{"compound": "ZrHfO4", "space_group": "Pc", "system": "oxygen–oxygen defect pair (O_i–O_i), polar orthorhombic phase, Hf and Zr in alternate (001) planes, charge 0, on the O site with 2 Zr at 2.04 to 2.16 Å and 1 Hf at 2.13 Å", "method": "r2SCAN meta-GGA", "remark": "such values missed their lab check", "initial-state O 1s BE shift vs. the perfect crystal (avg. of 2 atoms, 1.4 Å from defect center) [eV]": 2.23, "initial-state shift in O 1s core-electron binding energy (ΔCEBE) from its perfect-crystal value, for a single atom 1.7 Å from the defect center [eV]": 2.24, "initial-state O 1s ΔBE referenced to the defect-free host (1 atom, distance to defect center 2.1 Å, algebraic minimum over 2 nonequivalent sites at that distance) [eV]": -0.14, "O 1s BE shift vs. defect-free bulk in the initial-state approximation (single atom 2.1 Å from the defect centre, higher-valued of 2 environments at this distance) [eV]": 2.05, "initial-state shift in O 1s core-electron binding energy (ΔCEBE) from its perfect-crystal value, for a single atom 3.0 Å from the defect center [eV]": 0.14, "initial-state shift in O 1s core-electron binding energy (ΔCEBE) from its perfect-crystal value, for a single atom 3.1 Å from the defect center [eV]": 0.15}
{"compound": "α-quartz SiO2", "space_group": "P3221", "system": "Al on Si's site next to S on O's site, charge -1", "method": "r2SCAN meta-GGA", "remark": "such values missed their lab check", "O 1s BE shift vs. defect-free bulk in the initial-state approximation (single atom 3.8 Å from the defect centre, higher-valued of 2 environments at this distance) [eV]": -0.83, "initial-state shift in O 1s core-electron binding energy (ΔCEBE) from its perfect-crystal value, for a single atom 3.9 Å from the defect center [eV]": -0.72}
{"compound": "monoclinic ZrO2", "space_group": "P2_1/c", "system": "cadmium dopant on a zirconium site, charge 0", "method": "r2SCAN meta-GGA", "remark": "such values missed their lab check", "initial-state O 1s core-level binding energy shift relative to the pristine crystal, averaged over 2 atoms at 2.2 Å from the defect center (lower value of 2 inequivalent site types at that distance) [eV]": -0.34, "O 1s BE shift vs. defect-free bulk in the initial-state approximation (single atom 2.2 Å from the defect centre, higher-valued of 2 environments at this distance) [eV]": -0.09, "initial-state O 1s ΔBE referenced to the defect-free host (1 atom, distance to defect center 2.3 Å, algebraic minimum over 2 nonequivalent sites at that distance) [eV]": -0.23, "O 1s BE shift vs. defect-free bulk in the initial-state approximation (single atom 2.3 Å from the defect centre, higher-valued of 2 environments at this distance) [eV]": -0.10, "initial-state shift in O 1s core-electron binding energy (ΔCEBE) from its perfect-crystal value, for a single atom 2.4 Å from the defect center [eV]": -0.47, "initial-state shift in O 1s core-electron binding energy (ΔCEBE) from its perfect-crystal value, for a single atom 3.1 Å from the defect center [eV]": 2.64}
{"compound": "monoclinic HfO2", "space_group": "P2_1/c", "system": "lithium interstitial, charge +1", "method": "r2SCAN meta-GGA", "remark": "such values missed their lab check", "initial-state shift in O 1s core-electron binding energy (ΔCEBE) from its perfect-crystal value, for a single atom 2.9 Å from the defect center [eV]": 0.21, "initial-state shift in O 1s core-electron binding energy (ΔCEBE) from its perfect-crystal value, for a single atom 3.2 Å from the defect center [eV]": 0.20, "initial-state shift in O 1s core-electron binding energy (ΔCEBE) from its perfect-crystal value, for a single atom 3.4 Å from the defect center [eV]": 0.19, "initial-state O 1s BE shift vs. the perfect crystal (avg. of 2 atoms, 3.9 Å from defect center) [eV]": 0.34, "initial-state shift in O 1s core-electron binding energy (ΔCEBE) from its perfect-crystal value, for a single atom 4.3 Å from the defect center [eV]": 0.30, "initial-state shift in O 1s core-electron binding energy (ΔCEBE) from its perfect-crystal value, for a single atom 4.4 Å from the defect center [eV]": 0.34}